DFT results

compound  space group  theory  mean Bader basin volume (Rb) [Å³]  mean Bader basin volume (Ag) [Å³]  mean Bader basin volume (Se) [Å³]
AgRbSe₄  P2₁2₁2₁  r2SCAN+rVV10  27.3  22.1  30.0